- trigonal NiCo$_{2}$PdGe$_{2}$ [P3m1, #156], nickel-site platinum (PtNi), 1-in-6 replacement: PBEsol (remark: doubtful) net spin moment of the cell 2.829 μB
- Fe6PdNi5 [Cmmm], neutral Fe vacancy (next to 4 Fe, 6 Ni and 2 Pd), 36-atom cell: PBEsol (remark: doubtful) net spin moment of the cell 55.22 μB
- cubic Zn$_{3}$MgSe$_{4}$ [P$\bar{4}$3m, #215], neutral zinc vacancy defect (VZn), 32 atoms/cell: r2SCAN (remark: doubtful: the moment doesn't fit the electron count, so bands are partly filled on this k-mesh) net spin moment of the cell 0.890 μB, largest spin moment on one atom 0.117 μB
- half-Heusler PtTiGe [F$\bar{4}$3m, #216], titanium-site ruthenium (RuTi), 1-in-8 replacement: LDA (remark: doubtful: the moment doesn't fit the electron count, so bands are partly filled on this k-mesh) net spin moment of the cell 2.522 μB, largest spin moment on one atom 1.109 μB